Relaxed structures from a DFT study of Zn on Ga's site next to a vacancy of Ga in InGaZnO4 (P2/m)

They can include metastable forms and reference structures, such as a clean host or a free molecule. Learned potentials proposed many of the starting structures, and made any amorphous part.

A periodic cell (Ga22In24O96Zn25, charge -3, net moment 1 μB), relaxed in HSE06:
167
Lattice="-6.6269 -7.6318 8.5523 -6.6422 7.5823 -8.6074 -3.3892 -9.5682 -8.6349" pbc="T T T"
O -9.99 -1.956 -14.922
Ga -8.355 -2.909 -14.73
O -13.325 -5.805 -12.762
O -6.69 -5.761 -12.817
O -8.333 -2.898 -12.808
O -10.004 -0.07 -12.784
O -10.032 -5.77 -12.608
O -11.641 -2.96 -12.577
O -8.317 2.817 -12.65
In -8.33 -4.818 -11.683
In -8.33 0.903 -11.658
In -9.993 -1.959 -11.611
In -11.622 -4.836 -11.341
O -6.668 -3.857 -10.692
O -8.326 -0.995 -10.668
O -11.702 -6.864 -10.644
O -8.297 -6.756 -10.623
O -9.841 -3.817 -10.57
O -6.719 1.832 -10.479
O -11.56 -4.796 -8.862
Ga -8.321 -6.767 -8.669
Zn -5.036 -6.72 -8.707
Zn -13.266 -3.902 -8.654
Zn -6.687 -3.881 -8.694
Zn -8.353 -1.009 -8.669
Ga -13.369 -9.603 -8.633
O -10.058 -1.948 -8.58
Ga -5.044 -1.005 -8.6
Ga -6.698 1.851 -8.566
Ga -8.333 4.696 -8.565
O -13.452 -7.742 -8.506
O -9.87 -7.709 -8.472
Zn -11.632 -6.727 -8.537
O -8.33 -4.925 -8.514
Ga -9.981 -3.878 -8.527
O -6.714 -7.741 -8.418
O -6.725 3.73 -8.368
O -4.97 -4.795 -8.303
O -6.636 -1.937 -8.303
O -8.296 0.931 -8.252
O -9.835 -3.777 -6.658
O -11.587 -6.99 -6.552
O -13.385 -9.637 -6.499
O -15.038 -6.793 -6.471
O -8.386 -6.786 -6.462
O -13.428 -3.809 -6.534
O -11.598 -0.969 -6.54
O -9.907 -9.587 -6.385
O -6.709 -9.625 -6.438
O -3.415 -3.871 -6.425
O -5.07 -1.032 -6.428
O -6.71 1.856 -6.403
O -8.35 4.701 -6.416
O -4.972 -6.678 -6.312
O -6.604 -3.841 -6.336
O -8.253 -0.959 -6.33
O -9.903 1.909 -6.301
O -4.949 4.766 -6.287
Zn -11.657 -10.506 -6.111
Ga -8.314 -10.533 -6.136
Zn -13.289 -7.666 -6.094
Ga -9.99 -7.694 -6.144
Zn -6.691 -7.678 -6.056
Ga -3.364 -7.655 -6.114
Zn -8.391 -4.837 -6.084
Ga -5.008 -4.797 -6.131
Zn -10.007 -1.999 -6.065
Ga -6.672 -1.964 -6.147
Ga -8.304 0.908 -6.112
Zn -5.005 0.91 -6.052
Zn -3.345 -1.928 -6.039
Zn -5.035 -10.544 -5.933
Zn -6.666 3.779 -5.942
O -8.344 -10.51 -4.203
O -9.989 -7.682 -4.204
O -5.008 -4.8 -4.185
O -6.667 -1.964 -4.199
O -8.307 0.893 -4.177
O -9.994 -13.372 -4.125
O -11.621 -10.501 -4.124
O -13.298 -7.664 -4.11
O -6.666 -7.657 -4.071
O -11.696 -4.803 -4.05
O -8.316 -4.806 -4.09
O -13.302 -1.954 -4.103
O -9.969 -1.939 -4.078
O -11.597 0.915 -4.067
O -4.973 0.92 -4.067
O -3.315 -1.925 -4.047
In -11.656 -12.43 -3.135
In -8.343 -12.429 -3.113
In -13.305 -9.572 -3.126
In -9.994 -9.561 -3.076
In -11.654 -6.681 -3.14
In -8.339 -6.713 -3.077
In -5.017 -6.699 -3.07
In -13.276 -3.87 -3.053
In -10.036 -3.881 -3.13
In -6.682 -3.852 -3.096
In -11.638 -1.006 -3.055
In -8.326 -1.01 -3.08
In -4.994 -0.997 -3.077
In -3.311 1.879 -3.086
In -6.678 -9.56 -3.014
In -3.341 -3.839 -3.049
In -1.666 -0.976 -3.017
In -9.952 1.86 -3.036
In -6.637 1.859 -3.012
O -11.696 -14.353 -2.138
O -6.786 -11.468 -2.066
O -8.371 -8.612 -2.058
O -9.983 -5.792 -2.062
O -3.371 -5.749 -2.057
O -5.029 -2.912 -2.069
O -6.661 -0.101 -2.079
O -8.391 -14.33 -1.992
O -10.009 -11.481 -1.995
O -11.654 -8.6 -1.984
O -5.025 -8.553 -1.961
O -6.667 -5.727 -1.968
O -11.633 -2.877 -2.015
O -8.327 -2.914 -1.96
O -1.695 -2.891 -1.901
O -9.968 -0.065 -1.947
O -3.324 -0.026 -1.939
Ga -10.007 -11.493 -0.052
Zn -9.989 -5.752 -0.106
Zn -3.346 -5.731 -0.068
Zn -11.641 -2.9 -0.063
Zn -4.974 -2.894 -0.085
Zn -6.615 -0.048 -0.082
Ga -8.379 -14.345 -0.049
Zn -8.327 -8.606 -0.037
Ga -5.022 -8.589 0.033
Ga -6.674 -5.731 -0.03
Ga -8.328 -2.889 -0.029
Ga -3.312 -0.044 0.009
Zn -0.016 -0.002 -0.026
O -10.07 -9.62 0.139
O -8.411 -12.47 0.151
O -6.622 -9.532 0.171
O -11.705 -6.754 0.204
O -5.072 -6.675 0.161
O -6.708 -3.85 0.201
O -8.357 -1.014 0.181
O -1.715 -1.01 0.199
O -9.978 -15.266 0.277
O -8.269 -6.629 0.27
O -9.919 -3.812 0.32
O -3.286 -3.804 0.323
O -11.584 -0.962 0.317
O -4.898 -0.972 0.309
O -8.357 -8.505 2.18
O -6.696 -5.755 2.166
O -8.336 -2.889 2.152
O -9.918 -5.697 2.259
O -4.893 -2.845 2.309
Ga -8.307 -6.674 2.437
Ga -9.939 -3.815 2.434
Zn -8.357 -12.455 2.541
Zn -6.631 -9.464 2.511
Zn -6.633 -3.818 2.525
Zn -4.978 -6.677 2.551
Ga -3.287 -3.809 2.565
O -8.294 -6.694 4.39
In -6.631 -5.725 5.511
O -6.67 -7.609 6.548

A periodic cell (Ga22In24O96Zn25, charge +1, net moment 3 μB), relaxed in HSE06:
167
Lattice="-6.6269 -7.6318 8.5523 -6.6422 7.5823 -8.6074 -3.3892 -9.5682 -8.6349" pbc="T T T"
O -9.994 -2.016 -15.193
Ga -8.378 -2.955 -14.751
O -13.294 -5.773 -12.865
O -6.695 -5.785 -12.763
O -8.406 -2.9 -12.827
O -8.318 2.755 -12.804
O -10.011 -5.781 -12.683
O -11.612 -2.89 -12.716
O -10.028 -0.084 -12.641
In -11.682 -4.837 -11.709
In -8.366 -4.829 -11.695
In -6.7 -1.959 -11.701
In -8.346 0.909 -11.654
In -10.013 -1.987 -11.563
O -11.717 -6.762 -10.671
O -6.732 -3.868 -10.688
O -8.323 -1.018 -10.67
O -8.369 -6.721 -10.567
O -10.018 -3.899 -10.553
Zn -11.641 -6.706 -8.722
Zn -5.267 -6.544 -8.654
Zn -6.721 -3.806 -8.696
Zn -8.341 -0.991 -8.676
Ga -8.404 -6.723 -8.64
Ga -10.026 -3.875 -8.602
Ga -5.054 -0.968 -8.616
Ga -6.69 1.849 -8.626
Zn -6.636 7.288 -8.632
O -10.049 -1.993 -8.458
O -6.823 -7.73 -8.435
O -8.41 -4.848 -8.431
O -6.722 3.719 -8.424
O -9.968 -7.668 -8.31
O -11.638 -4.786 -8.289
O -4.977 -4.66 -8.3
O -6.639 -1.894 -8.294
O -8.284 0.941 -8.316
O -13.147 -7.952 -8.195
O -15.445 -7.02 -7.227
O -5.043 -6.652 -6.573
O -6.735 -9.611 -6.484
O -8.394 -6.721 -6.462
O -10.019 -3.865 -6.475
O -11.65 -1.012 -6.473
O -8.334 4.659 -6.467
O -13.361 -9.674 -6.437
O -9.944 -9.558 -6.369
O -11.547 -6.664 -6.353
O -5.088 -0.959 -6.432
O -6.704 1.84 -6.441
O -6.654 -3.796 -6.344
O -8.269 -0.947 -6.335
O -9.911 1.884 -6.339
O -4.919 4.736 -6.28
Ga -8.336 -10.55 -6.169
Ga -9.95 -7.678 -6.164
Ga -11.613 -4.773 -6.15
O -13.165 -3.755 -6.226
O -3.536 -3.766 -6.241
Zn -11.613 -10.616 -6.102
Zn -5.07 -10.599 -6.079
Zn -13.032 -7.837 -6.082
Zn -6.738 -7.669 -6.08
Zn -8.336 -4.791 -6.057
Ga -5.055 -4.772 -6.127
Ga -6.656 -1.916 -6.137
Ga -8.3 0.929 -6.128
Zn -9.967 -1.939 -6.048
Zn -3.386 -1.838 -6.035
Zn -5.007 0.949 -6.008
Zn -6.645 3.759 -6.034
Zn -3.837 -7.916 -5.811
O -8.343 -10.539 -4.233
O -13.33 -7.652 -4.202
O -10 -7.684 -4.231
O -5.07 -4.879 -4.192
O -11.617 -4.835 -4.212
O -13.296 -1.906 -4.188
O -6.659 -1.943 -4.195
O -8.312 0.923 -4.184
O -10.044 -13.363 -4.115
O -11.652 -10.522 -4.126
O -6.623 -7.649 -4.105
O -8.311 -4.803 -4.08
O -9.948 -1.949 -4.072
O -11.611 0.857 -4.091
O -3.311 -1.87 -4.041
O -4.965 0.952 -4.028
In -13.303 -3.873 -3.194
In -3.362 -3.839 -3.184
In -8.342 -12.461 -3.101
In -11.665 -12.44 -3.093
In -9.995 -9.58 -3.119
In -6.683 -9.572 -3.114
In -11.647 -6.721 -3.106
In -8.328 -6.72 -3.097
In -9.974 -3.866 -3.072
In -6.672 -3.855 -3.077
In -11.627 -1.008 -3.078
In -8.3 -0.996 -3.101
In -4.997 -0.978 -3.057
In -9.976 1.884 -3.106
In -5.038 -6.697 -2.951
In -1.669 -0.95 -3.009
In -6.649 1.872 -3.047
In -3.309 1.89 -3.013
O -8.316 -14.334 -2.125
O -6.693 -11.473 -2.112
O -8.352 -8.634 -2.109
O -10.001 -5.792 -2.097
O -3.353 -5.698 -2.077
O -11.67 -2.933 -2.109
O -5.015 -2.917 -2.101
O -6.678 -0.049 -2.058
O -11.666 -14.363 -2.012
O -9.99 -11.462 -1.999
O -11.679 -8.619 -2.025
O -13.314 -5.772 -2.035
O -8.315 -2.903 -1.956
O -1.679 -2.921 -1.994
O -9.943 -0.045 -1.963
O -5.051 -8.626 -1.925
O -6.699 -5.757 -1.938
O -3.331 -0.011 -1.923
Zn -6.709 -11.457 -0.14
Ga -9.991 -11.405 -0.082
Zn -8.326 -8.618 -0.114
Zn -9.969 -5.795 -0.113
Zn -3.349 -5.737 -0.089
Zn -11.609 -3.004 -0.136
Zn -4.996 -2.902 -0.118
Ga -1.711 -2.944 -0.054
Ga -9.909 -0.186 -0.096
Zn -6.635 -0.037 -0.08
Ga -5.029 -8.609 0.016
Ga -6.682 -5.774 0.009
Ga -8.305 -2.962 -0.018
Ga -3.36 -0.044 0.003
O -11.709 -6.73 0.118
O -10.076 -9.534 0.162
O -5.057 -6.723 0.152
O -6.694 -3.896 0.188
O -8.315 -1.09 0.219
O -1.78 -1.072 0.159
O -9.188 -14.798 0.267
O -6.625 -9.511 0.326
O -8.277 -6.691 0.303
O -9.909 -3.865 0.288
O -3.305 -3.815 0.309
O -11.488 -1.064 0.296
O -4.945 -0.972 0.311
O -8.406 -12.127 0.438
O -6.685 -5.78 2.147
O -8.341 -2.957 2.15
O -8.255 -8.549 2.288
O -9.901 -5.733 2.281
O -4.917 -2.854 2.27
Zn -8.349 -12.082 2.41
Ga -6.62 -9.476 2.452
Ga -8.284 -6.682 2.491
Ga -9.934 -3.862 2.475
Zn -6.622 -3.848 2.55
Ga -3.3 -3.818 2.453
Zn -4.975 -6.673 2.551
O -8.265 -6.663 4.448
In -6.583 -5.703 5.562
O -6.644 -7.617 6.627

A periodic cell (Ga22In24O96Zn25, charge +2, net moment 4 μB), relaxed in HSE06:
167
Lattice="-6.6269 -7.6318 8.5523 -6.6422 7.5823 -8.6074 -3.3892 -9.5682 -8.6349" pbc="T T T"
O -10 -2.025 -15.195
Ga -8.384 -2.956 -14.747
O -13.332 -5.795 -12.826
O -6.686 -5.79 -12.755
O -8.408 -2.9 -12.824
O -8.317 2.757 -12.812
O -10.022 -5.785 -12.668
O -11.617 -2.89 -12.706
O -10.029 -0.088 -12.64
In -11.678 -4.829 -11.688
In -8.366 -4.825 -11.696
In -6.698 -1.958 -11.703
In -8.341 0.907 -11.663
In -10.01 -1.983 -11.557
O -11.737 -6.77 -10.661
O -6.733 -3.866 -10.69
O -8.319 -1.014 -10.668
O -8.373 -6.716 -10.565
O -10.019 -3.894 -10.548
Zn -11.639 -6.708 -8.7
Zn -5.275 -6.553 -8.656
Zn -6.721 -3.805 -8.699
Zn -8.339 -0.991 -8.677
Ga -8.405 -6.718 -8.633
Ga -10.027 -3.868 -8.595
Ga -5.049 -0.97 -8.616
Ga -6.687 1.851 -8.622
Zn -6.64 7.275 -8.628
O -6.826 -7.734 -8.448
O -8.412 -4.843 -8.428
O -10.053 -1.984 -8.447
O -6.727 3.724 -8.415
O -9.966 -7.667 -8.317
O -11.64 -4.782 -8.298
O -4.977 -4.672 -8.333
O -6.636 -1.893 -8.296
O -8.289 0.947 -8.299
O -13.132 -7.975 -8.174
O -15.402 -7.013 -7.061
O -5.036 -6.657 -6.584
O -6.726 -9.605 -6.496
O -8.393 -6.719 -6.468
O -10.023 -3.858 -6.473
O -13.361 -9.677 -6.418
O -9.951 -9.55 -6.38
O -11.544 -6.652 -6.359
O -6.642 -3.802 -6.353
O -11.654 -0.995 -6.441
O -5.079 -0.965 -6.44
O -6.695 1.843 -6.447
O -8.345 4.651 -6.434
O -3.519 -3.779 -6.315
O -8.265 -0.954 -6.338
O -9.908 1.879 -6.288
O -4.92 4.736 -6.273
Ga -8.337 -10.534 -6.196
Ga -9.95 -7.671 -6.162
O -13.173 -3.75 -6.236
Ga -8.285 0.921 -6.155
Zn -11.607 -10.617 -6.097
Zn -5.075 -10.604 -6.07
Zn -13.023 -7.835 -6.083
Zn -6.738 -7.665 -6.085
Ga -11.615 -4.765 -6.147
Zn -8.334 -4.787 -6.067
Ga -5.046 -4.778 -6.141
Ga -6.651 -1.922 -6.149
Zn -9.967 -1.934 -6.047
Zn -3.384 -1.851 -6.041
Zn -5.006 0.943 -6.011
Zn -6.646 3.756 -6.024
Zn -3.859 -7.936 -5.801
O -8.342 -10.484 -4.253
O -13.322 -7.652 -4.203
O -10.003 -7.674 -4.231
O -5.053 -4.874 -4.209
O -11.622 -4.825 -4.21
O -6.654 -1.951 -4.203
O -13.293 -1.891 -4.177
O -8.27 0.904 -4.197
O -9.997 -13.401 -4.077
O -11.64 -10.53 -4.12
O -6.618 -7.635 -4.111
O -8.314 -4.795 -4.088
O -9.958 -1.928 -4.065
O -3.318 -1.891 -4.051
O -11.619 0.94 -4.035
O -4.972 0.943 -4.029
In -8.341 -12.364 -3.182
In -13.303 -3.872 -3.189
In -3.36 -3.85 -3.181
In -9.893 1.85 -3.166
In -11.663 -12.437 -3.078
In -10.002 -9.556 -3.105
In -6.673 -9.546 -3.108
In -11.649 -6.713 -3.1
In -8.33 -6.71 -3.104
In -9.977 -3.86 -3.074
In -6.668 -3.859 -3.094
In -11.628 -1.001 -3.06
In -8.286 -1.013 -3.1
In -5 -0.988 -3.064
In -5.032 -6.692 -2.961
In -1.689 -0.976 -3.004
In -6.635 1.869 -3.03
In -3.336 1.884 -3.01
O -8.331 -14.325 -2.117
O -6.708 -11.468 -2.12
O -8.346 -8.62 -2.108
O -9.999 -5.783 -2.096
O -3.35 -5.702 -2.077
O -11.671 -2.927 -2.101
O -5.016 -2.925 -2.104
O -6.676 -0.056 -2.052
O -11.668 -14.375 -2.02
O -9.971 -11.466 -2.01
O -11.68 -8.615 -2.026
O -13.32 -5.769 -2.031
O -8.309 -2.908 -1.958
O -1.686 -2.933 -1.99
O -9.94 -0.024 -1.973
O -5.048 -8.614 -1.921
O -6.692 -5.752 -1.943
O -3.337 -0.023 -1.922
Ga -9.985 -11.415 -0.072
Zn -6.704 -11.445 -0.14
Zn -8.322 -8.614 -0.114
Zn -9.972 -5.788 -0.113
Zn -3.351 -5.739 -0.099
Zn -11.608 -3.004 -0.126
Zn -4.998 -2.908 -0.131
Ga -9.901 -0.188 -0.102
Zn -6.638 -0.038 -0.073
Ga -5.026 -8.6 0.018
Ga -6.678 -5.77 -0.002
Ga -8.301 -2.966 -0.022
Ga -1.717 -2.953 -0.049
Ga -3.359 -0.05 0.005
O -10.067 -9.541 0.141
O -11.707 -6.731 0.112
O -5.057 -6.714 0.173
O -6.69 -3.899 0.207
O -8.316 -1.1 0.22
O -1.781 -1.086 0.156
O -6.618 -9.505 0.33
O -8.271 -6.682 0.313
O -9.904 -3.859 0.299
O -3.314 -3.822 0.332
O -11.484 -1.058 0.291
O -4.945 -0.985 0.323
O -9.049 -14.725 0.396
O -8.394 -12.19 0.397
O -6.691 -5.783 2.185
O -8.331 -2.96 2.177
O -8.26 -8.558 2.278
O -9.909 -5.731 2.277
O -4.919 -2.849 2.321
Zn -8.339 -12.101 2.397
Ga -6.622 -9.47 2.459
Ga -8.3 -6.69 2.46
Ga -9.932 -3.862 2.48
Zn -6.621 -3.853 2.549
Ga -3.31 -3.824 2.458
Zn -4.978 -6.662 2.556
O -8.311 -6.694 4.433
In -6.693 -5.756 5.505
O -6.654 -7.607 6.627

A periodic cell (Ga22In24O96Zn25, charge +2, net moment 4 μB), relaxed in HSE06:
167
Lattice="-6.6269 -7.6318 8.5523 -6.6422 7.5823 -8.6074 -3.3892 -9.5682 -8.6349" pbc="T T T"
O -9.995 -2.022 -15.185
Ga -8.379 -2.957 -14.749
O -13.292 -5.773 -12.854
O -6.7 -5.792 -12.768
O -8.41 -2.903 -12.823
O -8.312 2.769 -12.751
O -10.016 -5.782 -12.675
O -11.623 -2.901 -12.7
O -10.021 -0.083 -12.634
In -11.684 -4.84 -11.691
In -8.369 -4.833 -11.697
In -6.701 -1.961 -11.707
In -10.013 -1.991 -11.558
In -8.341 0.895 -11.626
O -11.717 -6.762 -10.661
O -6.73 -3.871 -10.695
O -8.32 -1.03 -10.66
O -8.367 -6.722 -10.565
O -10.02 -3.901 -10.544
Zn -11.638 -6.72 -8.715
Zn -5.272 -6.565 -8.664
Zn -6.746 -3.8 -8.712
Zn -8.341 -0.991 -8.666
Ga -8.402 -6.727 -8.64
Ga -10.021 -3.874 -8.597
Ga -5.064 -0.949 -8.63
Ga -6.689 1.851 -8.605
Zn -6.635 7.284 -8.633
O -6.824 -7.74 -8.438
O -8.41 -4.849 -8.418
O -10.052 -1.993 -8.449
O -6.719 3.722 -8.427
O -9.965 -7.672 -8.303
O -11.632 -4.794 -8.286
O -5.006 -4.669 -8.302
O -6.632 -1.895 -8.292
O -8.281 0.939 -8.311
O -13.15 -7.951 -8.183
O -15.427 -6.989 -7.182
O -5.024 -6.66 -6.587
O -6.731 -9.613 -6.475
O -8.385 -6.719 -6.465
O -10.024 -3.865 -6.47
O -11.652 -1.014 -6.466
O -8.333 4.656 -6.467
O -13.36 -9.677 -6.427
O -9.94 -9.559 -6.359
O -3.432 -3.806 -6.408
O -5.071 -0.974 -6.43
O -6.702 1.839 -6.439
O -11.547 -6.665 -6.348
O -13.199 -3.775 -6.323
O -6.619 -3.797 -6.335
O -8.263 -0.949 -6.335
O -9.91 1.883 -6.336
O -4.92 4.734 -6.282
Ga -8.333 -10.549 -6.173
Ga -9.943 -7.678 -6.171
Ga -5.032 -4.792 -6.151
Zn -11.609 -10.617 -6.109
Zn -5.071 -10.6 -6.069
Zn -13.028 -7.844 -6.076
Zn -6.735 -7.674 -6.086
Ga -11.609 -4.783 -6.144
Zn -8.324 -4.788 -6.069
Ga -6.65 -1.916 -6.136
Ga -8.299 0.927 -6.118
Zn -9.962 -1.936 -6.046
Zn -3.37 -1.828 -6.039
Zn -5 0.946 -6.014
Zn -6.643 3.757 -6.023
Zn -3.835 -7.93 -5.801
O -8.338 -10.538 -4.228
O -9.997 -7.673 -4.237
O -13.333 -7.646 -4.198
O -11.643 -4.812 -4.219
O -5.004 -4.848 -4.229
O -13.294 -1.936 -4.196
O -6.656 -1.939 -4.197
O -8.315 0.926 -4.178
O -10.043 -13.369 -4.116
O -11.65 -10.521 -4.129
O -6.611 -7.64 -4.11
O -8.302 -4.795 -4.092
O -9.948 -1.942 -4.071
O -3.306 -1.912 -4.062
O -11.611 0.87 -4.077
O -4.963 0.947 -4.033
In -8.343 -12.459 -3.133
In -11.676 -12.446 -3.119
In -9.995 -9.569 -3.143
In -6.683 -9.567 -3.113
In -11.646 -6.716 -3.116
In -8.323 -6.71 -3.108
In -13.291 -3.87 -3.116
In -9.967 -3.857 -3.078
In -6.662 -3.848 -3.098
In -3.353 -3.835 -3.097
In -11.623 -1.004 -3.075
In -8.298 -0.992 -3.094
In -4.995 -0.98 -3.068
In -9.977 1.888 -3.086
In -5.028 -6.694 -2.962
In -1.668 -0.954 -3.02
In -6.648 1.87 -3.046
In -3.312 1.884 -3.017
O -8.322 -14.308 -2.098
O -6.716 -11.477 -2.079
O -8.353 -8.627 -2.12
O -10.002 -5.783 -2.11
O -3.352 -5.71 -2.059
O -11.654 -2.922 -2.094
O -5.021 -2.911 -2.094
O -6.672 -0.049 -2.059
O -11.667 -14.363 -2.017
O -9.997 -11.46 -2.006
O -11.677 -8.616 -2.03
O -13.308 -5.779 -2.02
O -6.681 -5.743 -1.957
O -8.307 -2.902 -1.962
O -1.677 -2.906 -1.97
O -9.944 -0.039 -1.958
O -5.052 -8.625 -1.924
O -3.33 -0.027 -1.934
Ga -10.094 -11.354 -0.131
Zn -6.636 -11.396 -0.13
Zn -8.324 -8.588 -0.136
Zn -9.966 -5.784 -0.124
Zn -3.348 -5.738 -0.065
Zn -11.603 -2.997 -0.116
Zn -5 -2.899 -0.106
Ga -9.908 -0.183 -0.091
Zn -6.633 -0.04 -0.084
Ga -5.021 -8.595 0.015
Ga -6.676 -5.766 0
Ga -8.302 -2.959 -0.025
Ga -1.709 -2.937 -0.018
Ga -3.359 -0.051 -0.003
O -11.703 -6.723 0.129
O -10.076 -9.515 0.152
O -5.058 -6.719 0.156
O -6.693 -3.894 0.192
O -8.314 -1.089 0.22
O -1.778 -1.065 0.169
O -9.155 -14.792 0.31
O -6.631 -9.489 0.326
O -8.272 -6.677 0.288
O -9.903 -3.863 0.29
O -3.309 -3.813 0.309
O -11.488 -1.056 0.303
O -4.944 -0.972 0.318
O -8.446 -12.123 0.395
O -6.683 -5.782 2.147
O -8.339 -2.957 2.156
O -8.253 -8.545 2.281
O -9.898 -5.735 2.278
O -4.915 -2.855 2.282
Zn -8.313 -12.06 2.535
Ga -6.62 -9.465 2.462
Ga -8.282 -6.673 2.493
Ga -9.932 -3.863 2.468
Zn -6.623 -3.851 2.543
Ga -3.301 -3.82 2.461
Zn -4.976 -6.67 2.562
O -8.264 -6.671 4.448
In -6.585 -5.702 5.572
O -6.644 -7.623 6.622

A periodic cell (Ga22In24O96Zn25, charge +1, net moment 3 μB), relaxed in HSE06:
167
Lattice="-6.6269 -7.6318 8.5523 -6.6422 7.5823 -8.6074 -3.3892 -9.5682 -8.6349" pbc="T T T"
O -9.998 -2.043 -15.18
Ga -8.364 -2.978 -14.731
O -13.338 -5.803 -12.828
O -6.677 -5.791 -12.756
O -8.445 -2.93 -12.797
O -8.317 2.765 -12.811
O -10.005 -5.781 -12.682
O -11.622 -2.893 -12.703
O -10.034 -0.091 -12.641
In -11.67 -4.835 -11.699
In -8.365 -4.828 -11.682
In -8.33 0.898 -11.684
In -10.008 -1.989 -11.548
O -11.706 -6.754 -10.702
O -6.727 -3.858 -10.697
O -8.306 -1.019 -10.682
O -8.365 -6.719 -10.565
O -10.026 -3.901 -10.539
Zn -11.72 -6.733 -8.721
Zn -5.278 -6.555 -8.652
Zn -6.721 -3.8 -8.711
Zn -8.333 -0.995 -8.693
Ga -8.417 -6.722 -8.63
Ga -10.03 -3.877 -8.591
Ga -11.663 -1.018 -8.585
Ga -5.055 -0.967 -8.647
Ga -6.684 1.85 -8.641
Zn -6.627 7.274 -8.613
O -6.829 -7.736 -8.451
O -10.048 -1.986 -8.459
O -8.406 -4.844 -8.432
O -6.725 3.721 -8.422
O -9.983 -7.654 -8.316
O -11.637 -4.793 -8.288
O -4.978 -4.672 -8.331
O -6.631 -1.893 -8.293
O -8.283 0.942 -8.311
O -13.168 -7.88 -8.191
O -15.44 -6.996 -7.064
O -5.04 -6.66 -6.58
O -6.725 -9.609 -6.495
O -8.386 -6.722 -6.47
O -10.014 -3.852 -6.475
O -9.948 -9.552 -6.375
O -11.645 -0.996 -6.445
O -5.079 -0.968 -6.427
O -6.699 1.836 -6.447
O -8.347 4.647 -6.435
O -13.37 -9.772 -6.33
O -11.516 -6.644 -6.279
O -6.642 -3.801 -6.348
O -3.522 -3.778 -6.31
O -8.266 -0.958 -6.344
O -9.906 1.876 -6.305
O -4.923 4.712 -6.294
Ga -8.341 -10.531 -6.193
Zn -13.075 -7.849 -6.202
Ga -9.959 -7.668 -6.171
Ga -11.604 -4.78 -6.153
O -13.161 -3.749 -6.225
Zn -11.627 -10.617 -6.093
Zn -5.07 -10.607 -6.067
Zn -6.739 -7.67 -6.081
Zn -8.334 -4.792 -6.065
Ga -5.048 -4.78 -6.14
Ga -6.65 -1.921 -6.144
Ga -8.286 0.915 -6.148
Zn -9.962 -1.937 -6.03
Zn -3.385 -1.85 -6.04
Zn -5.005 0.942 -6.021
Zn -6.645 3.749 -6.031
Zn -3.848 -7.943 -5.808
O -13.335 -7.652 -4.252
O -8.332 -10.489 -4.248
O -9.973 -7.688 -4.224
O -5.053 -4.875 -4.207
O -11.614 -4.801 -4.204
O -13.283 -1.883 -4.169
O -6.66 -1.949 -4.196
O -8.275 0.896 -4.199
O -9.984 -13.408 -4.07
O -11.607 -10.55 -4.102
O -6.616 -7.638 -4.106
O -8.312 -4.797 -4.085
O -9.954 -1.931 -4.052
O -3.313 -1.89 -4.049
O -11.612 0.929 -4.03
O -4.965 0.943 -4.035
In -8.332 -12.363 -3.174
In -13.327 -9.591 -3.223
In -11.653 -6.721 -3.17
In -13.295 -3.87 -3.185
In -3.355 -3.852 -3.179
In -11.656 -12.439 -3.069
In -9.996 -9.558 -3.096
In -6.669 -9.55 -3.102
In -8.329 -6.714 -3.101
In -9.976 -3.861 -3.061
In -6.669 -3.857 -3.092
In -8.291 -1.008 -3.067
In -5 -0.987 -3.067
In -9.89 1.843 -3.125
In -5.028 -6.694 -2.96
In -11.613 -0.997 -3.022
In -1.683 -0.976 -3.001
In -6.632 1.871 -3.042
In -3.332 1.884 -3.013
O -8.334 -14.317 -2.115
O -6.699 -11.472 -2.116
O -8.337 -8.626 -2.096
O -10.009 -5.796 -2.106
O -3.34 -5.708 -2.082
O -11.671 -2.928 -2.087
O -5.011 -2.926 -2.105
O -6.663 -0.052 -2.051
O -11.663 -14.378 -2.018
O -9.96 -11.471 -1.999
O -11.689 -8.608 -2.047
O -13.311 -5.776 -2.046
O -8.304 -2.913 -1.952
O -1.684 -2.933 -1.989
O -9.932 -0.023 -1.955
O -5.046 -8.615 -1.918
O -6.69 -5.753 -1.943
O -3.333 -0.024 -1.925
Zn -6.691 -11.454 -0.134
Ga -9.983 -11.411 -0.065
Zn -8.316 -8.618 -0.105
Zn -9.972 -5.789 -0.128
Zn -3.345 -5.741 -0.1
Zn -11.594 -2.978 -0.107
Zn -4.999 -2.903 -0.13
Zn -6.653 -0.025 -0.063
Ga -6.676 -5.766 -0.002
Ga -1.714 -2.954 -0.047
Ga -8.306 -2.941 -0.01
Ga -9.9 -0.068 -0.026
Ga -3.359 -0.051 0.004
O -10.074 -9.534 0.137
O -11.706 -6.733 0.121
O -5.056 -6.714 0.166
O -6.69 -3.894 0.203
O -8.326 -1.08 0.217
O -1.779 -1.085 0.154
O -6.611 -9.507 0.333
O -8.268 -6.682 0.312
O -9.896 -3.866 0.293
O -3.314 -3.821 0.325
O -11.473 -1.036 0.28
O -4.948 -0.98 0.319
O -9.057 -14.726 0.387
O -8.389 -12.162 0.409
O -6.684 -5.787 2.184
O -8.321 -2.975 2.173
O -8.254 -8.561 2.278
O -9.905 -5.736 2.279
O -4.918 -2.848 2.316
Zn -8.331 -12.099 2.398
Ga -6.611 -9.474 2.469
Ga -8.296 -6.691 2.459
Ga -9.927 -3.865 2.476
Ga -3.311 -3.828 2.462
Zn -4.972 -6.666 2.573
Zn -6.615 -3.854 2.552
O -8.305 -6.694 4.432
In -6.683 -5.763 5.51
O -6.659 -7.605 6.636
